Simulation summary

transition-state theory on PBE0-D3(BJ) run on the gas-phase reaction AlF3 + H2S → AlF2(SH) + HF (remark: not checked against measurements; the saddle lies below the separated products; the barrier from the reactants' complex may be much higher) finished: common logarithm of the pseudo-unimolecular rate constant in s⁻¹ at 200 °C with the co-reactant at 100 Pa = 1.3, common logarithm of the pseudo-unimolecular rate constant in s⁻¹ at 300 °C with the co-reactant at 100 Pa = 2.3, common logarithm of the pseudo-unimolecular rate constant in s⁻¹ at 400 °C with the co-reactant at 100 Pa = 3.1
transition-state theory on ωB97M-V//PBE0-D3(BJ) run on the gas-phase reaction Sr(C5Me5)2 + NH3 → Sr(C5Me5)(NH2) + C5Me5H (remark: not checked against measurements; the saddle lies below the separated products; the barrier from the reactants' complex may be much higher) finished: common logarithm of the pseudo-unimolecular rate constant in s⁻¹ at 200 °C with the co-reactant at 100 Pa = -5.0, common logarithm of the pseudo-unimolecular rate constant in s⁻¹ at 300 °C with the co-reactant at 100 Pa = -3.7, common logarithm of the pseudo-unimolecular rate constant in s⁻¹ at 400 °C with the co-reactant at 100 Pa = -2.7
transition-state theory on r2SCAN-D4//PBE0-D3(BJ) run on gas-phase reaction Ir(C5Me5)(CO)2 + H2 → IrH(CO)2 + C5Me5H (remark: not checked against measurements; the saddle lies below the separated products; oxidative addition wasn't searched) finished: common logarithm of the pseudo-unimolecular rate constant in s⁻¹ at 200 °C with the co-reactant at 100 Pa = -12.6, common logarithm of the pseudo-unimolecular rate constant in s⁻¹ at 300 °C with the co-reactant at 100 Pa = -8.6, common logarithm of the pseudo-unimolecular rate constant in s⁻¹ at 400 °C with the co-reactant at 100 Pa = -6.7
transition-state theory on ωB97M(2)//PBE0-D3(BJ) run on the gas-phase reaction AsH2(tBu) + NH3 → AsH(tBu)(NH2) + H2 (remark: not checked against measurements; the barrier from the reactants' complex may be much higher) finished: common logarithm of the pseudo-unimolecular rate constant in s⁻¹ at 200 °C with the co-reactant at 100 Pa = -24.1, common logarithm of the pseudo-unimolecular rate constant in s⁻¹ at 300 °C with the co-reactant at 100 Pa = -19.5, common logarithm of the pseudo-unimolecular rate constant in s⁻¹ at 400 °C with the co-reactant at 100 Pa = -16.2
transition-state theory on r2SCAN-D4//PBE0-D3(BJ) run on gas-phase reaction Ni(dmap)2 + H2O → Ni(OH)(dmap) + Hdmap, dmap: 1-dimethylamino-2-propoxo (remark: not checked against measurements; the saddle lies below the separated products; a ground state's spin is unsure; the products need a change of spin; the barrier from the reactants' complex may be much higher) finished: common logarithm of the pseudo-unimolecular rate constant in s⁻¹ at 200 °C with the co-reactant at 100 Pa = -1.4, common logarithm of the pseudo-unimolecular rate constant in s⁻¹ at 300 °C with the co-reactant at 100 Pa = -0.7, common logarithm of the pseudo-unimolecular rate constant in s⁻¹ at 400 °C with the co-reactant at 100 Pa = -0.2
transition-state theory on r2SCAN-D4//PBE0-D3(BJ) run on gas-phase reaction Ga(iPr-amd)3 + H2O → Ga(OH)(iPr-amd)2 + HiPr-amd, iPr-amd: N,N'-diisopropylacetamidinato (remark: not checked against measurements; the barrier from the reactants' complex may be much higher) finished: common logarithm of the pseudo-unimolecular rate constant in s⁻¹ at 200 °C with the co-reactant at 100 Pa = -1.8, common logarithm of the pseudo-unimolecular rate constant in s⁻¹ at 300 °C with the co-reactant at 100 Pa = -1.2, common logarithm of the pseudo-unimolecular rate constant in s⁻¹ at 400 °C with the co-reactant at 100 Pa = -0.7
transition-state theory on ωB97M(2)//PBE0-D3(BJ) run on gas-phase reaction MnCp2 + H2O → MnCp(OH) + CpH (remark: not checked against measurements; the saddle lies below the separated products; a ground state's spin is unsure; the barrier from the reactants' complex may be much higher) finished: common logarithm of the pseudo-unimolecular rate constant in s⁻¹ at 200 °C with the co-reactant at 100 Pa = -2.6, common logarithm of the pseudo-unimolecular rate constant in s⁻¹ at 300 °C with the co-reactant at 100 Pa = -1.7, common logarithm of the pseudo-unimolecular rate constant in s⁻¹ at 400 °C with the co-reactant at 100 Pa = -1.1
transition-state theory on CCSD(T)//PBE0-D3(BJ) run on gas-phase reaction Ru(allyl)2(cod) + NH3 → Ru(allyl)(NH2)(cod) + propene, cod: 1,5-cyclooctadiene (remark: not checked against measurements; the barrier from the reactants' complex may be much higher) finished: common logarithm of the pseudo-unimolecular rate constant in s⁻¹ at 200 °C with the co-reactant at 100 Pa = -15.0, common logarithm of the pseudo-unimolecular rate constant in s⁻¹ at 300 °C with the co-reactant at 100 Pa = -11.9, common logarithm of the pseudo-unimolecular rate constant in s⁻¹ at 400 °C with the co-reactant at 100 Pa = -9.6
transition-state theory on CCSD(T)//PBE0-D3(BJ) run on gas-phase reaction HfH4 + H2S → HfH3(SH) + H2 (remark: not checked against measurements; the reactants first form a complex; the barrier from the reactants' complex may be much higher) finished: common logarithm of the pseudo-unimolecular rate constant in s⁻¹ at 200 °C with the co-reactant at 100 Pa = 6.7, common logarithm of the pseudo-unimolecular rate constant in s⁻¹ at 300 °C with the co-reactant at 100 Pa = 6.3, common logarithm of the pseudo-unimolecular rate constant in s⁻¹ at 400 °C with the co-reactant at 100 Pa = 6.0
transition-state theory on PBE0-D3(BJ) run on gas-phase reaction SiMe2(NMe2)2 + NH3 → SiMe(NH2)(NMe2)2 + CH4 (remark: not checked against measurements; the barrier from the reactants' complex may be much higher) finished: common logarithm of the pseudo-unimolecular rate constant in s⁻¹ at 200 °C with the co-reactant at 100 Pa = -21.3, common logarithm of the pseudo-unimolecular rate constant in s⁻¹ at 300 °C with the co-reactant at 100 Pa = -17.2, common logarithm of the pseudo-unimolecular rate constant in s⁻¹ at 400 °C with the co-reactant at 100 Pa = -14.3
transition-state theory on CCSD(T)//PBE0-D3(BJ) run on gas-phase reaction MoO2Br2 + SiH4 → MoO2HBr + SiH3Br (remark: not checked against measurements) finished: common logarithm of the pseudo-unimolecular rate constant in s⁻¹ at 200 °C with the co-reactant at 100 Pa = -9.2, common logarithm of the pseudo-unimolecular rate constant in s⁻¹ at 300 °C with the co-reactant at 100 Pa = -7.1, common logarithm of the pseudo-unimolecular rate constant in s⁻¹ at 400 °C with the co-reactant at 100 Pa = -5.6
transition-state theory on r2SCAN-D4//ωB97M-V run on the gas-phase reaction SnI4 + NH3 → SnI3(NH2) + HI (remark: not checked against measurements; the saddle lies below the separated products; the barrier from the reactants' complex may be much higher) finished: common logarithm of the pseudo-unimolecular rate constant in s⁻¹ at 200 °C with the co-reactant at 100 Pa = -4.6, common logarithm of the pseudo-unimolecular rate constant in s⁻¹ at 300 °C with the co-reactant at 100 Pa = -3.2, common logarithm of the pseudo-unimolecular rate constant in s⁻¹ at 400 °C with the co-reactant at 100 Pa = -2.2
transition-state theory on ωB97M(2)//PBE0-D3(BJ) run on gas-phase reaction Bi(OMe)3 + NH3 → Bi(NH2)(OMe)2 + MeOH (remark: not checked against measurements; the barrier from the reactants' complex may be much higher) finished: common logarithm of the pseudo-unimolecular rate constant in s⁻¹ at 200 °C with the co-reactant at 100 Pa = -2.0, common logarithm of the pseudo-unimolecular rate constant in s⁻¹ at 300 °C with the co-reactant at 100 Pa = -1.2, common logarithm of the pseudo-unimolecular rate constant in s⁻¹ at 400 °C with the co-reactant at 100 Pa = -0.7
transition-state theory on CCSD(T)//PBE0-D3(BJ) run on gas-phase reaction SiH2(NEt2)2 + NH3 → SiH(NH2)(NEt2)2 + H2 (remark: not checked against measurements; the barrier from the reactants' complex may be much higher) finished: common logarithm of the pseudo-unimolecular rate constant in s⁻¹ at 200 °C with the co-reactant at 100 Pa = -15.0, common logarithm of the pseudo-unimolecular rate constant in s⁻¹ at 300 °C with the co-reactant at 100 Pa = -12.1, common logarithm of the pseudo-unimolecular rate constant in s⁻¹ at 400 °C with the co-reactant at 100 Pa = -10.1
transition-state theory on CCSD(T)//PBE0-D3(BJ) run on gas-phase reaction TeI2 + H2O → TeI(OH) + HI (remark: not checked against measurements; the barrier from the reactants' complex may be much higher) finished: common logarithm of the pseudo-unimolecular rate constant in s⁻¹ at 200 °C with the co-reactant at 100 Pa = -14.4, common logarithm of the pseudo-unimolecular rate constant in s⁻¹ at 300 °C with the co-reactant at 100 Pa = -11.4, common logarithm of the pseudo-unimolecular rate constant in s⁻¹ at 400 °C with the co-reactant at 100 Pa = -9.4
transition-state theory on ωB97M(2)//PBE0-D3(BJ) run on gas-phase reaction In(iPr-fmd)3 + NH3 → In(NH2)(iPr-fmd)2 + HiPr-fmd, iPr-fmd: N,N'-diisopropylformamidinato (remark: not checked against measurements; the saddle lies below the separated products; the barrier from the reactants' complex may be much higher) finished: common logarithm of the pseudo-unimolecular rate constant in s⁻¹ at 200 °C with the co-reactant at 100 Pa = 2.2, common logarithm of the pseudo-unimolecular rate constant in s⁻¹ at 300 °C with the co-reactant at 100 Pa = 2.4, common logarithm of the pseudo-unimolecular rate constant in s⁻¹ at 400 °C with the co-reactant at 100 Pa = 2.6